DFT (PBE) predicts that Zn₂BiNbN₄ (Pm) (+1.5% biaxial strain in the (010) plane, other dimensions held) has a computed band gap of 0.90 eV. PBE0@PBE gives InAlO₃ (Cm) (-2% biaxial strain in the (001) plane) a computed band gap of 4.25 eV.